Simulation summary

gaseous [FeI2]2; PBE0-D3(BJ) (remark: a ground state's spin is unsure); energy of the nonet relative to the singlet: 11.9 kJ/mol